DFT results

We ran PBEsol on HSE06 geometries on Cd on the Ge site in argutite (GeO₂) (0 charge state, total spin 1, close to D2h) (remark: not a gapped ground state in this method) and found that its net spin on all the Cd atoms is 0.29 electrons, its net spin on all the Ge atoms is -0.01 electrons and its net spin on all the O atoms is 1.72 electrons.